crystal; space group; system; method; result; experiment
Cd2SbCl; P3m1; -; DFT-PBE; "ρ_calc 4.618 g/cm³; average nearest-neighbor distance ⟨dNN⟩ 2.802 angstrom; lattice parameter along the a axis 4.790 angstrom; c-axis length 6.915 angstrom; mean Sb-site bond distance (CN = 4) 2.775 angstrom"; -
KCuH₂O₂; C2; -; DFT-PBEsol; "ρ_calc 2.746 g/cm³; average nearest-neighbor distance ⟨dNN⟩ 1.397 angstrom; lattice parameter along the a axis 7.238 angstrom; length of lattice vector b 6.027 angstrom; c-axis length 3.971 angstrom; angle between the a and c axes of the conventional cell 107.4 °"; -
rock-salt SnTe; Fm-3m; -1.5% biaxial strain in the (001) plane; DFT-PBEsol; "ρ_calc 6.787 g/cm³; average nearest-neighbor distance ⟨dNN⟩ 3.096 angstrom; shortest Te–neighbor distance in the first coordination shell 3.096 angstrom; first-shell Te bond distance (max.) 3.143 angstrom; εzz (z normal to the (001) plane) 0.010 %"; unstrained SnTe (Fm-3m): density 6.15 g/cm³ (solid at the melting point)
RuCoNi₂; R3m; -; DFT-PBEsol; "ρ_calc 10.24 g/cm³; average nearest-neighbor distance ⟨dNN⟩ 2.381 angstrom; lattice parameter along the a axis 3.994 angstrom; c-axis length 19.54 angstrom; average distance from the Ru site to its first coordination shell 2.570 angstrom"; -
LiPO₂; R-3m; -; DFT-PBE; "ρ_calc 2.938 g/cm³; average nearest-neighbor distance ⟨dNN⟩ 2.129 angstrom; lattice parameter along the a axis 3.036 angstrom; c-axis length 14.85 angstrom; mean P-site bond distance (CN = 6) 2.112 angstrom"; -
rock-salt indium nitride; -; -; DFT (r2SCAN); "ρ_calc 8.482 g/cm³; average nearest-neighbor distance ⟨dNN⟩ 2.328 angstrom; lattice parameter along the a axis 4.655 angstrom; d_min(In–any atom) 2.328 angstrom"; InN (P63mc): density 6.88 g/cm³
TlMnO₃; R3c; -; DFT-PBE; "ρ_calc 8.835 g/cm³; average nearest-neighbor distance ⟨dNN⟩ 2.042 angstrom; lattice parameter along the a axis 5.464 angstrom; c-axis length 13.40 angstrom; mean Mn-site bond distance (CN = 6) 1.989 angstrom"; -
MnCrC2; Amm2; -; DFT-PBEsol; "ρ_calc 7.071 g/cm³; average nearest-neighbor distance ⟨dNN⟩ 1.740 angstrom; lattice parameter along the a axis 2.547 angstrom; length of lattice vector b 3.460 angstrom; c-axis length 6.980 angstrom; mean Cr-site bond distance (CN = 15) 2.386 angstrom"; -